Within r²SCAN+rVV10, neutral Va_{Mg} in orthorhombic Zn2MgTe3 (space group Cmc21, No. 36) (24-atom cell, from the pure elements) (remark: doubtful: it includes the strain energy of another functional's geometry) is found to have a ΔEf of 3.88 eV.